Simulation summary

According to LDA, AgAu3O4 (P-1) (P-1 order with 43% unlike pairs) (remark: doubtful: it includes the strain energy of another functional's geometry) has a configurational energy relative to the ordered P$\bar{1}$ structure containing 46% unlike pairs of -8.679 meV per atom.